Calculated properties

r²SCAN run on K2SbB3O8 (P2_1/c), absolute temperature 600 K finished: phonon frequency at 50% of cumulative κ_lat (grain size 100 nm) = 62 cm^-1, phonon frequency at 90% of cumulative κ_lat (grain size 100 nm) = 429 cm^-1
HSE run on Ti3Sn7O20 (Cmmm) finished: electronic contribution to the dielectric constant = 4.43, RI = 2.10, n_max − n_min = 0.135, normal-incidence reflectivity from ε∞ = 0.126, electronic dipole polarizability = 44.3 Å³ per formula unit
r²SCAN run on Cu2HgSiSe2S2 (Fmm2) finished: ΔE_hull = 23 meV atom⁻¹, atomisation energy per atom = 3.40 eV per atom, density ρ = 5.76 g/cm3, heat of formation with spin-orbit effects included = -0.420 eV per atom
r²SCAN run on Ba3AlO4 (Pnma) finished: one-dimensional rms displacement of Ba atoms at 298 K = 0.095 Å, one-dimensional rms displacement of Al atoms at 298 K = 0.078 Å, one-dimensional rms displacement of O atoms at 298 K = 0.112 Å
HSE06 + SOC run on beta-AgGaO2, holes in the valence band (remark: The holes are so heavy that they may hop rather than move in bands, which the calculation assumes) finished: Seebeck coefficient (1e+18 cm⁻³ doping, 300 K) = 778 μV/K, Seebeck coefficient (1e+19 cm⁻³ doping, 300 K) = 580 μV/K, Seebeck coefficient (1e+20 cm⁻³ doping, 300 K) = 382 μV/K, Seebeck coefficient (1e+21 cm⁻³ doping, 300 K) = 188 μV/K
r²SCAN run on Gd2OSe2 (Pnma), absolute temperature 300 K finished: median mean free path of heat-carrying phonons = 24 nm, median group speed of heat-conducting phonon modes = 1.9 km/s, median phonon scattering time for heat-carrying modes = 12 ps
HSE06 + SOC run on BaCu2SnS4 (C2), holes finished: maximum power factor per unit relaxation time (PF/τ) at room temperature = 18 ×10¹⁰ W/(m K² s), maximum power factor per unit relaxation time (PF/τ) at 600 K = 34 ×10¹⁰ W/(m K² s), maximum power factor per unit relaxation time (PF/τ) at 900 K = 43 ×10¹⁰ W/(m K² s)
r2SCAN + SOC run on BiMg2O2(PO4) (Cmcm), CB electrons finished: Seebeck coefficient (1e+18 cm⁻³ doping, 600 K) = -671 μV/K, Seebeck coefficient (1e+19 cm⁻³ doping, 600 K) = -472 μV/K, Seebeck coefficient (1e+20 cm⁻³ doping, 600 K) = -274 μV/K, Seebeck coefficient (1e+21 cm⁻³ doping, 600 K) = -84 μV/K
r²SCAN run on NZP-type BaTi4(PO4)6 finished: high-frequency edge of the phonon DOS = 1239 cm^-1, highest longitudinal-optic mode frequency at the Brillouin zone centre = 1238 cm^-1, average phonon wavenumber = 496 cm^-1, Debye temperature θD from the average phonon frequency = 952 K, maximum phonon gap width Δω_max = 305 cm^-1, phonon zero-point energy EZP = 92.3 meV atom⁻¹
r²SCAN run on NbO2 (C2/m), absolute temperature 600 K finished: phonon frequency at 50% of cumulative κ_lat (grain size 100 nm) = 97 cm^-1, phonon frequency at 90% of cumulative κ_lat (grain size 100 nm) = 279 cm^-1
GGA-PBEsol run on La2YB10O19 (C2) finished: longitudinal piezoelectric e constant maximised over direction = 0.37 C/m2, longitudinal piezoelectric d constant maximised over direction = 2.2 pC/N, largest piezoelectric shear constant d = 4.9 pC/N, magnitude of the hydrostatic piezoelectric coefficient dh = 1.2 pC/N, maximum longitudinal piezoelectric voltage coefficient = 26.4 mV m/N, (k_t²)_max = 0.7 %
r²SCAN run on Ba5(BO3)3(CN) (C222_1) finished: electronic contribution to the dielectric constant = 3.08, ε_ion = 8.63, RI = 1.76, n_max − n_min = 0.027, normal-incidence reflectivity from ε∞ = 0.075, electronic dipole polarizability = 30.3 Å³ per formula unit
HSE run on Sr2Mg(BO3)2 (C2/m) finished: electronic contribution to the dielectric constant = 2.95, RI = 1.72, n_max − n_min = 0.087, normal-incidence reflectivity from ε∞ = 0.070, electronic dipole polarizability = 11.7 Å³ per formula unit
r²SCAN run on Cu2ZnSnSeS3 (P1) finished: √⟨u_a²⟩ of Sn at 298 K = 0.095 Å, rms displacement of Sn along the b axis at 298 K = 0.095 Å, u_rms of Sn along c at 298 K = 0.092 Å, √⟨u_a²⟩ of Se at 298 K = 0.099 Å, rms displacement of Se along the b axis at 298 K = 0.095 Å, u_rms of Se along c at 298 K = 0.093 Å
r²SCAN run on orthorhombic Cu2ZnSiS4, absolute temperature 300 K finished: third- to second-order force ratio F3/F2 in percent at classical thermal displacements = 20, percentage contribution of four-phonon processes to the scattering of heat-carrying phonons = 12, wave-like tunneling share of κL in percent = 2
r²SCAN run on Ti2Pd2GaBi (I-42d), absolute temperature 300 K finished: lattice heat conductivity = 8.1 W/(m·K), κ_lat without phonon-isotope scattering = 8.2 W/(m·K), lattice contribution to the thermal conductivity with 100 nm grains = 3.5 W/(m·K), phonon thermal diffusivity Dph = 4.0 mm²/s, volumetric heat capacity at constant volume = 2.04 MJ/(m³ K), heat-capacity-weighted anharmonic phonon linewidth as a percentage of frequency = 0.74
r2SCAN+rVV10 run on Cd3ZnTe4 (P-43m), absolute temperature 300 K finished: upper cut-off frequency enclosing 50% of the integrated spectral thermal conductivity κ(ω) = 25 cm^-1, upper cut-off frequency enclosing 90% of the integrated spectral thermal conductivity κ(ω) = 64 cm^-1
r²SCAN run on La5Ru2 (C2/c) finished: temperature coefficient of resistivity at room temperature = 0.34 % per K, 77 K resistivity = 63 uOhm cm, 300 K resistivity of a 8 nm line along the most conductive of the three axes = 240 uOhm cm, current-weighted MFP at room temperature = 1.1 nm, Drude scattering time τ at room temperature = 4.5 fs, κel at room temperature from the Wiedemann–Franz relation = 2.6 W/(m·K)
r2SCAN+U run on Sc2VO5 (P1) finished: one-dimensional rms displacement of Sc atoms at 0 K = 0.042 Å, one-dimensional rms displacement of V atoms at 0 K = 0.037 Å, one-dimensional rms displacement of O atoms at 0 K = 0.055 Å
HSE06 + SOC run on Tl3VSe4 (I-43m), holes in the valence band finished: Seebeck coefficient (1e+18 cm⁻³ doping, 300 K) = 721 μV/K, Seebeck coefficient (1e+19 cm⁻³ doping, 300 K) = 522 μV/K, Seebeck coefficient (1e+20 cm⁻³ doping, 300 K) = 325 μV/K, Seebeck coefficient (1e+21 cm⁻³ doping, 300 K) = 134 μV/K
r²SCAN run on rock-salt YSb (Fm-3m) finished: high-energy cut-off of the phonon spectrum = 24 meV
r2SCAN+rVV10 run on Zn2In2S5 (P63mc), at 600 K finished: median mean free path of heat-carrying phonons = 13 nm, median group speed of heat-conducting phonon modes = 2.1 km/s, median phonon scattering time for heat-carrying modes = 5.9 ps
PBEsol on HSE06 bands run on Ca2SnO4 (Pbam), CB electrons finished: high-energy cut-off of the phonon spectrum = 81 meV
r2SCAN+rVV10 run on MgBeSn2As4 (I-4) finished: high-frequency edge of the phonon DOS = 494 cm^-1, highest longitudinal-optic mode frequency at the Brillouin zone centre = 494 cm^-1, average phonon wavenumber = 204 cm^-1, Debye temperature θD from the average phonon frequency = 392 K, maximum phonon gap width Δω_max = 107 cm^-1, phonon zero-point energy EZP = 38.0 meV atom⁻¹
r2SCAN+U run on CrTi6O12 (P-1) finished: specific heat cv at 298 K = 0.656 kJ/(kg K)
PBEsol + SOC run on Y2RhIrAl (Imm2) finished: electrical resistivity along the a axis at room temperature = 24 uOhm cm, ρb(300 K) = 83 uOhm cm, electrical resistivity along the c axis at room temperature = 110 uOhm cm
r2SCAN + SOC run on Cr2ZrO8 (P-3m1), CB electrons finished: Seebeck coefficient (1e+18 cm⁻³ doping, 600 K) = -714 μV/K, Seebeck coefficient (1e+19 cm⁻³ doping, 600 K) = -516 μV/K, Seebeck coefficient (1e+20 cm⁻³ doping, 600 K) = -321 μV/K, Seebeck coefficient (1e+21 cm⁻³ doping, 600 K) = -142 μV/K
HSE06 + SOC run on Rb2PtF6 (P-3m1), holes in the valence band (remark: The holes are so heavy that they may hop rather than move in bands, which the calculation assumes) finished: Seebeck coefficient (1e+18 cm⁻³ doping, 300 K) = 842 μV/K, Seebeck coefficient (1e+19 cm⁻³ doping, 300 K) = 643 μV/K, Seebeck coefficient (1e+20 cm⁻³ doping, 300 K) = 444 μV/K, Seebeck coefficient (1e+21 cm⁻³ doping, 300 K) = 241 μV/K
HSE06 + SOC run on Pb3O4 (P42/mbc), holes finished: Seebeck coefficient (1e+18 cm⁻³ doping, 600 K) = 724 μV/K, Seebeck coefficient (1e+19 cm⁻³ doping, 600 K) = 526 μV/K, Seebeck coefficient (1e+20 cm⁻³ doping, 600 K) = 328 μV/K, Seebeck coefficient (1e+21 cm⁻³ doping, 600 K) = 137 μV/K
r²SCAN run on Y3BiO7 (P-1) finished: high-frequency edge of the phonon DOS = 686 cm^-1, average phonon wavenumber = 321 cm^-1, Debye temperature θD from the average phonon frequency = 615 K, maximum phonon gap width Δω_max = 0 cm^-1, phonon zero-point energy EZP = 59.7 meV atom⁻¹, specific heat cv at 298 K = 0.374 kJ/(kg K)
r2SCAN+rVV10 run on PtAsS4 (C2/m) finished: √⟨u_a²⟩ of Pt at 298 K = 0.092 Å, rms displacement of Pt along the b axis at 298 K = 0.064 Å, u_rms of Pt along c at 298 K = 0.066 Å, √⟨u_a²⟩ of As at 298 K = 0.117 Å, rms displacement of As along the b axis at 298 K = 0.078 Å, u_rms of As along c at 298 K = 0.079 Å
r²SCAN run on La3CrWO6S3 (P63/m), at 600 K finished: κph ∥ a = 1.5 W/(m·K), lattice thermal conductivity κl in the b direction = 1.5 W/(m·K), lattice thermal conductivity along [001] = 2.7 W/(m·K)